DFT results

Within PET-OMat-S+D3(BJ) (machine-learned potential), Al3PAsSb [Cm] (+6.75% shear strain between [010] and [001]) (remark: without LO-TO splitting) is found to have a highest phonon wavenumber at q = 0 (without LO–TO splitting) of 423 cm⁻¹.
Within BEEF-vdW, KrCl2 (krypton dichloride) [P4_2/mnm] (remark: without LO-TO splitting) is found to have a highest phonon wavenumber at q = 0 (without LO–TO splitting) of 512 cm⁻¹.
Within r2SCAN, Cd2K2OSe2 [C2/m] (under biaxial strain of +1.5% in the (010) plane) (remark: without LO-TO splitting) is found to have a highest phonon wavenumber at q = 0 (without LO–TO splitting) of 564 cm⁻¹.
Within PBEsol, CuAlGaS3Br [Cm] (+3% shear strain between [001] and [010]) (remark: without LO-TO splitting) is found to have a highest phonon wavenumber at q = 0 (without LO–TO splitting) of 449 cm⁻¹.
Within HSE06, Ga2CaS3Se [P1] (remark: without LO-TO splitting) is found to have a highest phonon wavenumber at q = 0 (without LO–TO splitting) of 377 cm⁻¹.
Within PET-MAD-S 1.6 (machine-learned potential), MoN2 [P-6m2] (-1% biaxial strain in the (0001) plane) (remark: without LO-TO splitting) is found to have a highest phonon wavenumber at q = 0 (without LO–TO splitting) of 1362 cm⁻¹.
Within HSE06, Ga6InP7 [R3m] (remark: without LO-TO splitting) is found to have a highest phonon wavenumber at q = 0 (without LO–TO splitting) of 397 cm⁻¹.
Ti2CSi MAX phase (under biaxial strain of +0.5% in the (0001) plane) was studied in HISS (remark: without LO-TO splitting), where its highest phonon wavenumber at q = 0 (without LO–TO splitting) equals 662 cm⁻¹.
Within rVV10, AlBiSe [P21/m] (remark: without LO-TO splitting) is found to have a highest phonon wavenumber at q = 0 (without LO–TO splitting) of 365 cm⁻¹.
Within Stillinger-Weber (force field), ZnHgCd4S6 [P3m1] (remark: without LO-TO splitting) is found to have a highest phonon wavenumber at q = 0 (without LO–TO splitting) of 441 cm⁻¹.
GaBr2I [P6_3/mmc] (under biaxial strain of -1.5% in the (11-20) plane) was studied in r2SCAN (remark: without LO-TO splitting), where its highest phonon wavenumber at q = 0 (without LO–TO splitting) equals 201 cm⁻¹.
ZnFe2MnN [P4/mmm] (under biaxial strain of +2% in the (110) plane) was studied in PET-OMat-S (machine-learned potential) (remark: without LO-TO splitting), where its highest phonon wavenumber at q = 0 (without LO–TO splitting) equals 590 cm⁻¹.
Cd2GeSiN4 [I-4] (at the lattice parameters of Zn2GeSiN4) was studied in PBEsol (remark: without LO-TO splitting), where its highest phonon wavenumber at q = 0 (without LO–TO splitting) equals 993 cm⁻¹.
SrMn2NAs [Cmcm] was studied in r2SCAN (remark: without LO-TO splitting), where its highest phonon wavenumber at q = 0 (without LO–TO splitting) equals 709 cm⁻¹.
Within BEEF-vdW, Al2SeSI2 [P-1] (remark: without LO-TO splitting) is found to have a highest phonon wavenumber at q = 0 (without LO–TO splitting) of 443 cm⁻¹.
Cu2HfSc2 [P-3m1] was studied in PBEsol (remark: without LO-TO splitting), where its highest phonon wavenumber at q = 0 (without LO–TO splitting) equals 218 cm⁻¹.
Within r2SCAN, Cd2SiS4 [I-42m] (uniaxial [100] strain of +2%) (remark: without LO-TO splitting) is found to have a highest phonon wavenumber at q = 0 (without LO–TO splitting) of 530 cm⁻¹.
Within PBEsol, Zn3BeS2Se2 [Amm2] (remark: without LO-TO splitting) is found to have a highest phonon wavenumber at q = 0 (without LO–TO splitting) of 491 cm⁻¹.
Within MACE-MPA-0 (machine-learned potential), B2 PdMn [Pm-3m] (under biaxial strain of -2.4% in the (001) plane) (remark: not the ground state; without LO-TO splitting) is found to have a highest phonon wavenumber at q = 0 (without LO–TO splitting) of 195 cm⁻¹.
NbRhSn [F-43m] was studied in r2SCAN (remark: without LO-TO splitting), where its highest phonon wavenumber at q = 0 (without LO–TO splitting) equals 221 cm⁻¹.
Ni4Mg2AsP3 [Amm2] (shear strain of +1.8% between the [100] and [001] directions) was studied in MACE-MPA-0 (machine-learned potential) (remark: without LO-TO splitting), where its highest phonon wavenumber at q = 0 (without LO–TO splitting) equals 446 cm⁻¹.
Within r2SCAN, PdCo4Mn [P2/m] (remark: without LO-TO splitting) is found to have a highest phonon wavenumber at q = 0 (without LO–TO splitting) of 307 cm⁻¹.
AuCa2O2Br [R-3m] was studied in r2SCAN (remark: without LO-TO splitting), where its highest phonon wavenumber at q = 0 (without LO–TO splitting) equals 604 cm⁻¹.
NiZnGe [Pmmm] was studied in HSE06 (remark: without LO-TO splitting), where its highest phonon wavenumber at q = 0 (without LO–TO splitting) equals 281 cm⁻¹.